Calculated properties

wurtzite zinc(II) oxide, C-on-O substitution (C_O), charge +1, spin 3/2, about C3v symmetry, nucleus: Zn with 3 O at 1.93 Å and 1 C at 2.17 Å, 2.17 Å from the atom with the most spin by r²SCAN on HSE06 geometries (remark: this charge is never the stable one; the isotropic part lacks core polarization) -> ⁶⁷Zn Fermi contact parameter a -5.78 MHz, b(⁶⁷Zn) (hyperfine convention A∥ = a + 2b) 4.28 MHz
IGZO in P2/m, In-site vacancy (V_In), Ga and Zn ordered in rows, charge -1, spin 1, on the In site with 6 O at a mean 2.19 Å, about C2h symmetry, nucleus: Zn with 5 O at 1.96 to 2.21 Å, 2.02 Å from the atom with the most spin, mean of 2 alike by PBEsol on HSE06 geometries (remark: this charge is never the stable one; the isotropic part lacks core polarization) -> ⁶⁷Zn Fermi contact parameter a -12.4 MHz, b(⁶⁷Zn) (hyperfine convention A∥ = a + 2b) 3.22 MHz